At the DFT-r2SCAN level, an O atom (bonded to 2 In and 1 Ga; 3.93 Å from the defect) at interstitial H (charge -1; as H on metal; nearest metals In at 1.8 Å, Ga at 2.9 Å, Ga at 3.0 Å, Ga at 3.2 Å and Ga at 3.3 Å) in indium gallium oxide (amorphous, 1 In per 1 Ga) (remark: not checked against measurements; a learned potential made the glass; usually not the lowest form at this charge; without the cell's charged background, about 0.2 eV higher per unit of positive charge; with the core hole its sign may differ) shows an initial-state O 1s core-level binding energy shift relative to the O average in the defect-free film of 0.32 eV and an initial-state chemical shift of the O 1s XPS binding energy from the same atom's defect-free value of 0.04 eV. At the DFT-r2SCAN level, an O atom (bonded to 2 In and 1 Zn; 3.18 Å from the defect) at interstitial H (charge +1; as a hydroxyl; nearest metals Ga at 2.5 Å, In at 2.6 Å, In at 2.6 Å, In at 2.8 Å and Zn at 3.2 Å) in a-InGaZnO (In:Ga:Zn = 2:3:1) (remark: not checked against measurements; a learned potential made the glass; includes a lasting rearrangement of the glass; without the cell's charged background, about 0.2 eV higher per unit of positive charge; with the core hole its sign may differ) shows an initial-state O 1s core-level binding energy shift relative to the O average in the defect-free film of -0.55 eV and an initial-state chemical shift of the O 1s XPS binding energy from the same atom's defect-free value of -0.18 eV. At the DFT-r2SCAN level, an O atom (bonded to 3 In and 1 Zn; 2.78 Å from the defect) at interstitial H (charge -1; as a hydroxyl; nearest metals In at 2.4 Å, In at 2.5 Å, Zn at 2.6 Å, Zn at 2.8 Å and In at 3.0 Å) in indium zinc oxide (amorphous, 1 In per 3 Zn) (remark: not checked against measurements; a learned potential made the glass; it may ionize in a larger cell; metals trap two of the electrons, and in HSE06 such forms are almost never as stable as charge +1; without the cell's charged background, about 0.2 eV higher per unit of positive charge; with the core hole its sign may differ) shows an initial-state O 1s core-level binding energy shift relative to the O average in the defect-free film of 0.00 eV and an initial-state chemical shift of the O 1s XPS binding energy from the same atom's defect-free value of 0.07 eV. At the DFT-r2SCAN level, an O atom (bonded to 4 In; to 3 In without the defect; 3.81 Å from the defect) at an O vacancy (charge 0; the missing O was bonded to 4 In; nearest metals In at 2.0 Å, In at 2.1 Å, In at 2.5 Å, In at 2.7 Å and Ga at 3.4 Å) in a-InGaZnO (In:Ga:Zn = 4:1:1) (remark: not checked against measurements; a learned potential made the glass; with the core hole its sign may differ) shows an initial-state O 1s core-level binding energy shift relative to the O average in the defect-free film of -0.03 eV and an initial-state chemical shift of the O 1s XPS binding energy from the same atom's defect-free value of 0.27 eV.